DFT results

DFT-r2SCAN gives CaTi₃O (calcium titanium oxide) (space group Cmcm, orthorhombic) a volume of 19 Å³/atom.

r2SCAN+U+rVV10 gives Cu₇TiV₈O₃₂ (copper titanium vanadium oxide) (space group P1, triclinic) a volume of 11 Å³/atom.